Computed values

When PdCd2Au (No. 69) is calculated with DFT-r2SCAN, the mean distance from Cd to its 12 nearest neighbours is 2.944 Å.